With PBEsol+D3(BJ), we obtain for a (10-10)-oriented film of CaGa<sub>2</sub> (about 8 Å thick, with aluminum in place of the outermost gallium) (remark: doubtful) a mean density of states in a window of roughly ±0.2 eV centred on E<sub>F</sub> of 0.697 states/eV per atom.
Calculations on a Bi-for-Si substitution (site 2 of 4) in Ti<sub>2</sub>PtNiSi<sub>4</sub> in Pm (with 25% bismuth) with PBE yield a unit cell dimension a of 5.629 Å, a lattice parameter b of 3.675 Å, a c lattice constant of 6.476 Å, a mean distance between the dopant and its 9 nearest neighbours of 2.942 Å and a change in average atomic volume of 12.59 %.
With LDA, we obtain for a sheet of W2SSe3 in Pmn21 (3 layers) (remark: doubtful) an electron affinity of 4.58 eV.
With HSE06@PBE, we obtain for α-Li<sub>2</sub>O(1 1 1) (d<sub>slab</sub> = 16.0 Å) an ionisation energy of 5.22 eV.
Calculations on TiTaS<sub>2</sub> in Imm2 with PET-MAD-S 1.6 (machine-learned potential) yield a heat of formation of -1.26 eV per atom.
With r2SCAN, we obtain for wurtzite AlAs(11-20) (d<sub>slab</sub> = 12.0 Å) an electron affinity of 3.78 eV. Measurements on AlAs (zincblende, F-43m) find an electron affinity of 3.5 eV (298 K).
Calculations on TiWRuCu in P4mm with PBEsol yield a unit cell dimension a of 3.112 Å, a c lattice constant of 5.768 Å, a mass density of 11.78 g/cm³, a mean nearest-neighbour distance of 2.584 Å and a min. internuclear distance of 2.565 Å.
Calculations on the (11-20) surface of alpha-GeTe in R3m (4.2 Å film) with PBEsol yield a calculated min. direct gap of 0.600 eV.
With PBEsol, we obtain for BeGeAs<sub>2</sub> in P3m1 an average volume per atom of 19.7 Å³/atom.
With PBEsol, we obtain for the (110) surface of zinc-blende MgSe in F-43m (6.3 Å film) a mean nearest-neighbour distance of 2.518 Å, a height difference between the highest and lowest nuclei in the film of 4.452 Å and a min. internuclear distance of 2.497 Å.
With PW91, we obtain for ordered Mg<sub>0.5</sub>Zn<sub>0.5</sub>O(1 0 0) in Pmn2<sub>1</sub> (d<sub>slab</sub> = 4.9 Å) an ionisation energy of 5.59 eV.
Calculations on a W-for-Sb substitution in TaSbO<sub>5</sub> in Amm2 (1 out of 4) with PBE (remark: doubtful) yield a net spin magnetization integrated over the cell of 0.336 Bohr magnetons and a maximum local spin moment of 0.091 Bohr magnetons.